According to r²SCAN, rhombohedral MoSTe (No. 160) has a formation energy per atom of -0.59 eV per atom.
According to r²SCAN, monoclinic zirconium titanium niobium nitride ZrTi2NbN4 (No. 10) (remark: doubtful: it includes the strain energy of another functional's geometry) has a formation energy per atom of -1.71 eV per atom.
At the SevenNet-l3i5 (machine-learned potential) level, trigonal mercury zinc telluride HgZnTe2 (No. 156) shows a formation energy per atom of -0.31 eV per atom.
At the PBE+U level, monoclinic B3EuLiS6 (No. 9) shows a formation energy per atom of -1.17 eV per atom.
At the SevenNet-l3i5 (machine-learned potential) level, orthorhombic hafnium zirconium oxide HfZr3O8 (No. 25) shows a formation energy per atom of -3.35 eV per atom.
At the rev-vdW-DF2 level, trigonal niobium bismuth chloride NbBiCl (No. 156) shows a formation energy per atom of -0.51 eV per atom.
According to PBE+U, SrMn2Si2O7 (Cmcm) has a formation energy per atom of -2.94 eV per atom.
According to PBE, NiAs2Se6 (P-31m) has a formation energy per atom of 0.10 eV per atom.
At the PBE level, monoclinic cadmium manganese telluride CdMn5Te6 (No. 12) shows a formation energy per atom of -0.06 eV per atom.
According to RPBE, BaHgFeAs2 (F222) (remark: doubtful: it includes the strain energy of another functional's geometry) has a formation energy per atom of -0.40 eV per atom.
According to PBE, ScNiSi3 (Cmmm) has a formation energy per atom of -0.62 eV per atom.
According to PBEsol, monoclinic intermetallic Ta4Co7Cu (No. 12) has a formation energy per atom of -0.20 eV per atom.